Calculated properties

tetragonal HgInNaSr (#123), superlattice with a 2 + 2 repeat
functional: PBE
average DOS within approximately ±0.4 eV of the Fermi level: 0.655 states/eV per atom

tetragonal Sc2CsCAs (#99)
functional: RPBE
remark: doubtful: it includes the strain energy of another functional's geometry
formation energy from the elements: -0.53 eV atom⁻¹

CdZnSeS (P3m1)
functional: PBEsol
conduction-band effective mass: 0.10 m_0

ScSbSeTe2, atomically thin sheet, bilayer, parallel stacking, Se over Te
functional: PET-OMAD-S+D3(BJ) (machine-learned potential)
interlayer binding energy of the bilayer: 0.444 J/m²

orthorhombic ReWNb (#67), superlattice with a 2 + 2 repeat
functional: MACE-MPA-0 (machine-learned potential)
Voigt–Reuss–Hill shear modulus: 128.8 GPa
E_VRH: 343.5 GPa
ν (Hill average): 0.334
polycrystalline P-wave velocity: 5.733 km s⁻¹
transverse elastic wave velocity in the polycrystal: 2.862 km s⁻¹
Debye temperature from elastic constants: 377.0 K

monoclinic In2ScYN4 (#8)
functional: SCAN
remark: doubtful: it includes the strain energy of another functional's geometry
formation energy from the elements: -0.99 eV atom⁻¹

WSeTe, sheet
functional: PBE+D3(BJ)
remark: doubtful
electron affinity χ: 3.82 eV

orthorhombic W4AlTi (#67), superlattice with a 2 + 2 repeat
functional: EAM (force field)
average volume per atom: 16.6 Å^3/atom

Bi2S3, sheet, two layers, turned 180°, S over S
functional: HSE06+D3(BJ)
electron affinity χ: 5.12 eV

monoclinic SnHfCl8 (#3), superlattice with a 1 + 1 repeat
functional: HSE06@PBE
calculated band gap: 3.84 eV

GeSb2S4, atomically thin sheet, bilayer, 0° twist, S atop S
functional: LDA
remark: doubtful
electron work function: 4.89 eV

wurtzite AlAs (#186)
functional: PBEsol
remark: doubtful
average nearest-neighbor distance: 2.458 angstrom